Calculated properties

| formula | space group | system | theory | remark | result |
|---|---|---|---|---|---|
| MgCdZn2O4 | R3m | under biaxial strain of -1.5% in the (0001) plane | GGA-PBE | - | a 3.289 Å; unit-cell edge length c 33.68 Å; ρ_calc 5.233 g/cm^3; average distance from each atom to its closest neighbor 2.007 Å; shortest Mg nearest-neighbour distance 1.960 Å; longest Mg bond length in the first coordination shell 2.003 Å |
| VRuO3 | R32 | - | SevenNet-l3i5 (machine-learned potential) | doubtful: it relaxed to a cell whose proportions differ from the given one's by over 8% | volume 10.9 Å³ per atom |
| La2LuAl3O9 | Cmmm | at p = 1.5 GPa | r²SCAN | - | volume 10.4 Å³ per atom |
| Sb4SeTe5 | P1 | under biaxial strain of -0.5% in the (010) plane | SevenNet-0+D3(BJ) (machine-learned potential) | - | energy relative to the unstrained structure 0.207 meV/atom; ⟨σ_∥⟩ (tension positive) -0.221 GPa |
| Co4HfZrSi4 | Cmmm | sheared by +3.6% between the [010] and [100] axes | revTPSS | - | DOS within ~0.2 eV of E_F 0.470 states/eV per atom |
| SnSi3Ge4 | Pmm2 | under biaxial strain of -1% in the (001) plane | PBE0@PBE | - | calculated smallest direct gap 1.536 eV |
| NbWS3Te | P3m1 | - | rev-vdW-DF2 | - | volume 20.2 Å³ per atom |
| WTe2 | - | sheet | Stillinger-Weber (force field) | - | mean 2D Young's modulus 83.74 N/m |